First-principles data

When Re migration along the hcp Ru (10-12)[1-210] symmetric tilt GB is calculated with r2SCAN meta-GGA (remark: this method missed its lab check), the activation energy for diffusion along [1-210] (including any defect formation energy) is 3.83 eV, the activation energy for diffusion along [10-1-1] (including any defect formation energy) is 4.27 eV, the activation energy difference relative to bulk diffusion, along the easiest direction is -1.47 eV and the Ea,gb(min) − Ea,bulk + ΔE_seg is -1.52 eV.